## one He atom on free-standing graphene with a 16-atom hole (four rings, fused as in pyrene) whose 10 rim atoms are replaced by O
r²SCAN+rVV10 results
remark: r2SCAN+rVV10 missed its lab check on the few such cases measured
physisorption energy E_phys (negative if exothermic): -0.009 eV

## one HCl molecule on free-standing monolayer h-BN with a ten-atom hole (two fused rings) whose 8 rim atoms each carry one H, the relaxed defect's two sides differ, and one is called the upper
r²SCAN+rVV10 results
remark: r2SCAN+rVV10 missed its lab check on the few such cases measured
adsorption energy (in its physisorption well on the upper side on the way in, negative if bound): -0.240 eV
barrier to pass through the sheet from its deepest physisorption well: 0.43 eV

## one HF molecule on free-standing monolayer 1H-MoS2 with a vacancy of one Mo and three of its S neighbours (cut from the upper face)
RPBE-D3(0) on r²SCAN+rVV10 geometries results
remark: r2SCAN+rVV10 missed its lab check on the few such cases measured; the defect has reconstructed, with an atom moved to another site; the molecule can also react with the sheet
adsorption energy in the physisorption well on the upper side, negative if bound: -0.146 eV

## adsorbate-free GaAs(110), reaction Sb2(g) → Sb2* (adsorption of a growth species), 1.35 nm² cell
rev-vdW-DF2//r²SCAN+rVV10 results
remark: not checked against measurements
energy of the adsorbed system relative to the separated surface and adsorbate: -1.64 eV